Calculations on substitutionally In-doped MgZnO2 (Pmc21, 6.25% of Zn sites, 1.3×10²¹ cm⁻³) (ordered alloy, neutral dopants in a periodic supercell, undoped r2SCAN lattice parameters, without SOC) with HSE06 on r2SCAN geometries (remark: not checked against measurements) yield a penetration of the Fermi level into the conduction band of the impurity-free host with as many electrons in a uniform positive background of 1.144 eV.

Calculations on Cl-substituted CdTe (F-43m, 6.25% Cl occupancy on the Te site, 9.0×10²⁰ cm⁻³) (non-SOC calculation, ordered array of charge-neutral dopants, undoped r2SCAN+rVV10 cell parameters) with HSE06 on r2SCAN geometries (remark: not checked against measurements; the Fermi level is uncertain; the sampled k-points may miss some valleys) yield an E_F − E_C of 1.169 eV.

With LAK on r2SCAN geometries, we obtain for substitutionally Ce-doped MgZnO2 (Pmc21, 12.5% of Zn sites, 2.6×10²¹ cm⁻³) (ordered alloy, neutral dopants in a periodic supercell, undoped r2SCAN lattice parameters, without SOC) (remark: not checked against measurements) an ε_F − ε_c for rigid undoped-host bands at matched electron concentration of 1.553 eV and a Fermi-level density of states N(E_F) for the same number of electrons in rigid host bands of 3.4e+21 per eV per cm³.

With HSE06 on r2SCAN geometries, we obtain for heavily Bi-doped Si3Ge (P-4m2) with 3.12% substitution on the Ge sublattice (3.8×10²⁰ cm⁻³) (ordered alloy, neutral dopants in a periodic supercell, undoped r2SCAN lattice parameters, without SOC) (remark: not checked against measurements) an ε_F − ε_c for rigid undoped-host bands at matched electron concentration of 0.297 eV and a Fermi-level density of states N(E_F) for the same number of electrons in rigid host bands of 3e+21 per eV per cm³.

With LAK on r2SCAN geometries, we obtain for InAlP2 (P-4m2) with 3.12% S substitution for P (6.8×10²⁰ cm⁻³) (ordered alloy, neutral dopants in a periodic supercell, undoped r2SCAN lattice parameters, without SOC) (remark: not checked against measurements) an ε_F − ε_c for rigid undoped-host bands at matched electron concentration of 0.248 eV and a Fermi-level density of states N(E_F) for the same number of electrons in rigid host bands of 5.2e+21 per eV per cm³.

With HSE06 on r2SCAN geometries, we obtain for Se-substituted AlAs (F-43m, 1.56% Se occupancy on the As site, 3.4×10²⁰ cm⁻³) (periodic neutral impurities, r2SCAN lattice of the undoped host, spin-orbit coupling neglected) (remark: not checked against measurements) an ε_F − ε_c for rigid undoped-host bands at matched electron concentration of 0.224 eV and a Fermi-level density of states N(E_F) for the same number of electrons in rigid host bands of 2.5e+21 per eV per cm³.

Calculations on MgZnO2 (Pmc21) with Al on 6.25% of the Mg sites (1.3×10²¹ cm⁻³) (ordered alloy, periodic array of neutral dopants, at the undoped r2SCAN lattice, no spin-orbit coupling) with DFT (r2SCAN) (remark: not checked against measurements) yield an E_F − E_C of 1.090 eV.

With LAK on r2SCAN geometries, we obtain for Ge_B-doped cubic BN (F-43m) at 1.56% B-site occupancy (1.3×10^21 cm^-3) (periodic neutral impurities, r2SCAN lattice of the undoped host, spin-orbit coupling neglected) (remark: not checked against measurements) an ε_F − ε_c for rigid undoped-host bands at matched electron concentration of 0.467 eV and a Fermi-level density of states N(E_F) for the same number of electrons in rigid host bands of 4.5e+21 per eV per cm³.

With TASK on r2SCAN geometries, we obtain for F_O-doped cubic SrTiO3 (Pm-3m) at 4.17% O-site occupancy (2.1×10^21 cm^-3) (periodic neutral impurities, r2SCAN lattice of the undoped host, spin-orbit coupling neglected) (remark: not checked against measurements; forms that distort the whole host were lower) a penetration of the Fermi level into the conduction band of the impurity-free host with as many electrons in a uniform positive background of 0.210 eV.

With TASK on r2SCAN geometries, we obtain for wurtzite CdS (P63mc) with I on 6.25% of the S sites (1.2×10²¹ cm⁻³) (periodic array of neutral dopants, at the undoped r2SCAN+rVV10 lattice, no spin-orbit coupling) (remark: not checked against measurements) an E_F − E_C of 1.176 eV.

With HSE06 on r2SCAN geometries, we obtain for anatase TiO2 (I41/amd) doped with Sb on 6.25% of the Ti sites (1.8×10²¹ cm⁻³) (periodic neutral impurities, r2SCAN lattice of the undoped host, spin-orbit coupling neglected) (remark: not checked against measurements; the Fermi level is uncertain) an E_F − E_C of 0.529 eV.

With HSE06 on r2SCAN geometries, we obtain for MgZnO2 (Pmc21) with Ta on 6.25% of the Mg sites (1.3×10²¹ cm⁻³) (ordered alloy, periodic array of neutral dopants, at the undoped r2SCAN lattice, site symmetry 1, no spin-orbit coupling) (remark: not checked against measurements; another form is close in energy, and other methods may prefer it) a penetration of the Fermi level into the conduction band of the impurity-free host with as many electrons in a uniform positive background of 1.144 eV.

With LAK on r2SCAN geometries, we obtain for anatase TiO2 (I41/amd) with Cl on 3.12% of the O sites (1.8×10²¹ cm⁻³) (periodic array of neutral dopants, at the undoped r2SCAN lattice, site symmetry m, no spin-orbit coupling) (remark: not checked against measurements) an ε_F − ε_c for rigid undoped-host bands at matched electron concentration of 0.437 eV and a Fermi-level density of states N(E_F) for the same number of electrons in rigid host bands of 8.8e+21 per eV per cm³.

With HSE06 on r2SCAN+rVV10 geometries, we obtain for HfS2 (P-3m1) with 2.08% of the S sites occupied by Cl (6.2×10²⁰ cm⁻³) (bulk layered material, ordered neutral dopants, lattice constants fixed at pristine r2SCAN+rVV10 values, SOC neglected) (remark: not checked against measurements) a penetration of the Fermi level into the conduction band of the impurity-free host with as many electrons in a uniform positive background of 0.116 eV.

With DFT (r2SCAN), we obtain for rhombohedral (R3m) InGaZnO4 in which 4% of the Ga is replaced by Ta ([Ta] = 4.9×10²⁰ cm⁻³) (layered Ga/Zn ordering, periodically repeated neutral impurities, r2SCAN lattice of the pure host crystal, spin-orbit coupling not included) (remark: not checked against measurements) an ε_F − ε_c for rigid undoped-host bands at matched electron concentration of 1.135 eV and a Fermi-level density of states N(E_F) for the same number of electrons in rigid host bands of 1.7e+21 per eV per cm³.

Calculations on Cl-substituted ZnTe (F-43m, 1.56% Cl occupancy on the Te site, 2.8×10²⁰ cm⁻³) (non-SOC calculation, ordered array of charge-neutral dopants, undoped r2SCAN+rVV10 cell parameters) with LAK on r2SCAN geometries (remark: not checked against measurements) yield an ε_F − ε_c for rigid undoped-host bands at matched electron concentration of 0.395 eV and a Fermi-level density of states N(E_F) for the same number of electrons in rigid host bands of 2.6e+21 per eV per cm³.

With DFT (r2SCAN), we obtain for substitutionally H-doped MgZnO2 (Pmc21, 6.25% of O sites, 2.6×10²¹ cm⁻³) (ordered alloy, periodic array of neutral dopants, site beside 2 Mg and 2 Zn, at the undoped r2SCAN lattice, site symmetry m, no spin-orbit coupling) (remark: not checked against measurements; another form is close in energy, and other methods may prefer it) an ε_F − ε_c for rigid undoped-host bands at matched electron concentration of 1.563 eV and a Fermi-level density of states N(E_F) for the same number of electrons in rigid host bands of 3.4e+21 per eV per cm³.

Calculations on Ge-substituted AlP (F-43m, 1.56% Ge occupancy on the Al site, 3.8×10²⁰ cm⁻³) (periodic neutral impurities, r2SCAN lattice of the undoped host, spin-orbit coupling neglected) with LAK on r2SCAN geometries (remark: not checked against measurements; dopant states pin the Fermi level, so the carrier count is an estimate) yield an ε_F − ε_c for rigid undoped-host bands at matched electron concentration of 0.114 eV and a Fermi-level density of states N(E_F) for the same number of electrons in rigid host bands of 1.9e+21 per eV per cm³.

Calculations on CdS:Cl (wurtzite, P6₃mc) with Cl replacing 1.39% of the S atoms (2.8×10²⁰ cm⁻³) (non-SOC calculation, ordered array of charge-neutral dopants, undoped r2SCAN+rVV10 cell parameters) with TASK on r2SCAN geometries (remark: not checked against measurements) yield an ε_F − ε_c for rigid undoped-host bands at matched electron concentration of 0.571 eV and a Fermi-level density of states N(E_F) for the same number of electrons in rigid host bands of 8.9e+20 per eV per cm³.

Calculations on Bi-doped ZnO (P63mc, 2.78% of Zn sites substituted, 1.2×10²¹ cm⁻³) (periodic neutral impurities, r2SCAN lattice of the undoped host, spin-orbit coupling neglected) with HSE06 on r2SCAN geometries (remark: not checked against measurements) yield an ε_F − ε_c for rigid undoped-host bands at matched electron concentration of 1.175 eV and a Fermi-level density of states N(E_F) for the same number of electrons in rigid host bands of 1.9e+21 per eV per cm³.

With LAK on r2SCAN geometries, we obtain for heavily sulfur-doped AlP (F-43m, 1.5×10²¹ dopant atoms/cm³ on 6.25% of the phosphorus sites) (periodic neutral impurities, r2SCAN lattice of the undoped host, spin-orbit coupling neglected) (remark: not checked against measurements) a penetration of the Fermi level into the conduction band of the impurity-free host with as many electrons in a uniform positive background of 0.479 eV.

With DFT (r2SCAN), we obtain for rhombohedral (R3m) InGaZnO4 in which 4% of the Zn is replaced by Sb ([Sb] = 4.9×10²⁰ cm⁻³) (ordered uncharged dopants of point symmetry m, crystal with separate gallium and zinc layers, r2SCAN-optimized lattice of the undoped material, spin-orbit effects ignored) (remark: not checked against measurements) an E_F − E_C of 0.587 eV.

With TASK on r2SCAN geometries, we obtain for heavily sulfur-doped BP (F-43m, 2.7×10²¹ dopant atoms/cm³ on 6.25% of the phosphorus sites) (periodic neutral impurities, r2SCAN lattice of the undoped host, spin-orbit coupling neglected) (remark: not checked against measurements) a penetration of the Fermi level into the conduction band of the impurity-free host with as many electrons in a uniform positive background of 0.500 eV.

With TASK on r2SCAN geometries, we obtain for α-Ga2O3 (R-3c) with F on 4.17% of the O sites (2.6×10²¹ cm⁻³) (periodic array of neutral dopants, at the undoped r2SCAN lattice, no spin-orbit coupling) (remark: not checked against measurements) a penetration of the Fermi level into the conduction band of the impurity-free host with as many electrons in a uniform positive background of 1.740 eV.